First-principles data

According to PBEsol, monoclinic Hg2Cd2Se3Te (Pm, #6) (-0.75% biaxial strain in the (100) plane) has a calculated VBM–CBM gap of 0.0 eV.
At the DSH level, orthorhombic InAl2B2N5 (Imm2, #44) (-3% uniaxial strain along [001]) shows a calculated E_g^dir of 4.347 eV.
At the r2SCAN level, tetragonal VIr2Rh (P4/mmm, #123) (-1% biaxial strain in the (110) plane) shows a lattice strain perpendicular to the (110) planes of 0.557 %.
According to GAM, trigonal RbScGeCl6 (P312, #149) (-2.25% biaxial strain in the (10-10) plane, other dimensions held) has a calculated VBM–CBM gap of 3.1 eV.